Calculated properties

At the transition-state theory on r2SCAN+rVV10 level, the reaction [C2H5O]* + Hf(NEtMe)4 → NEtMe* + [C2H5O]Hf(NEtMe)3 (Hf(NEtMe)4 = tetrakis(ethylmethylamido)hafnium) at a full inhibitor layer of ethanol (bound by EtOH + OH* → C2H5O* + H2O; 5.9 per nm²), less one molecule per cell, on a-HfO₂ with an OH site density of 6.7 sites/nm² (1.19 nm² surface unit cell, gas-phase pressure of 10 Pa) (remark: not checked against measurements; one patch of a glass that a learned potential made; the separated products may be too high; with estimated vibrations) shows a −kB d ln k_des/d(1/T) of the gaseous product at 250 °C of 0.79 eV, a log₁₀ of the Arrhenius prefactor for desorption of the gaseous reaction product, in s⁻¹, at 250 °C of 19.4 and a decadic logarithm of the rate constant for release of the gaseous product from the surface in s⁻¹ at 250 °C of 11.8.
According to transition-state theory on rev-vdW-DF2//r2SCAN+rVV10, the reaction [C2H3O2]* + CoCp(CO)2 → [C2H3O2]Co(C5H5)(CO)* + CO (CoCp(CO)2 = dicarbonyl(cyclopentadienyl)cobalt) at a full inhibitor layer of acetic acid (bound by AcOH + OH* → C2H3O2* + H2O; 3.4 per nm²) on a-SiO₂ with an OH site density of 4.1 sites/nm² (1.45 nm² surface unit cell, gas-phase pressure of 10 Pa) (remark: not checked against measurements; one patch of a glass that a learned potential made; the slab has a lower form; with estimated vibrations) has a −kB d ln k_des/d(1/T) of the gaseous product at 250 °C of 0.36 eV and a decadic logarithm of the rate constant for release of the gaseous product from the surface in s⁻¹ at 250 °C of 11.4.